Simulation summary

When a neutral B vacancy defect (VB) in Ca2Rh6B (space group Fm-3m, no. 225) (supercell of 36 atoms) is calculated with r2SCAN meta-GGA, the electronic DOS in a window of about ±0.4 eV centered on the Fermi energy is 0.762 states/eV per atom. We ran BEEF-vdW on FeNiAu2 (space group P4mm, no. 99) and found that its electronic DOS in a window of about ±0.4 eV centered on the Fermi energy is 0.776 states/eV per atom, its degree of spin polarisation around E_F is -60.24 % and its largest local spin magnetic moment μ_spin is 2.787 μ_B. We ran vdW-DF-cx on Fe substituting for Pt (FePt) in hexagonal PtSn (1/16 substitution) and found that its electronic DOS in a window of about ±0.4 eV centered on the Fermi energy is 0.411 states/eV per atom, its degree of spin polarisation around E_F is -11.39 % and its largest local spin magnetic moment μ_spin is 2.261 μ_B. We ran vdW-DF3-opt2 on a neutral Ti vacancy defect (VTi) (site 2 of 2) in Ti3ZnO (space group Cmcm, no. 63) (supercell of 30 atoms) and found that its electronic DOS in a window of about ±0.4 eV centered on the Fermi energy is 0.783 states/eV per atom. We ran GAM on pyrite-type PdAs2 and found that its electronic DOS in a window of about ±0.4 eV centered on the Fermi energy is 0.413 states/eV per atom. We ran r2SCAN meta-GGA on Ag substituting for In (AgIn) (site 2 of 3) in La2RhIn8 (space group P4/mmm, no. 123) (6.25% Ag doping) (remark: doubtful: the average over energy may be far from the value at the Fermi level itself, and can even change the other way) and found that its electronic DOS in a window of about ±0.4 eV centered on the Fermi energy is 0.409 states/eV per atom. When Ti3Ta3GeSi2 (space group P-62m) is calculated with r²SCAN+SOC, the electronic DOS in a window of about ±0.4 eV centered on the Fermi energy is 0.733 states/eV per atom. We ran HSE06 hybrid DFT on Ag substituting for Rh (AgRh) in Y3IrRhPtZn3 (space group P3, no. 143) (1/6 substitution) and found that its electronic DOS in a window of about ±0.4 eV centered on the Fermi energy is 0.452 states/eV per atom. We ran LAK on ordered Hf2BiAs0.5P0.5 (space group P-3m1, no. 164) and found that its electronic DOS in a window of about ±0.4 eV centered on the Fermi energy is 0.267 states/eV per atom. When a neutral Rh-on-Y antisite (RhY) (9-fold site) in Y5Rh2Pd (space group Fmmm, no. 69) (supercell of 32 atoms) is calculated with DFT (PBEsol), the electronic DOS in a window of about ±0.4 eV centered on the Fermi energy is 0.797 states/eV per atom. When a neutral In vacancy defect (VIn) in MnAgIn2Se4 (space group I-42m, no. 121) (supercell of 32 atoms) is calculated with OFR2, the electronic DOS in a window of about ±0.4 eV centered on the Fermi energy is 0.151 states/eV per atom, the degree of spin polarisation around E_F is -29.62 %, the net spin magnetic moment per cell is 19.42 μ_B and the largest local spin magnetic moment μ_spin is 4.293 μ_B. We ran HSE12s on V substituting for Sn (site 1 of 4) in Sn4S3SeTe4 (space group P3m1) (1 in 12) and found that its electronic DOS in a window of about ±0.4 eV centered on the Fermi energy is 0.223 states/eV per atom.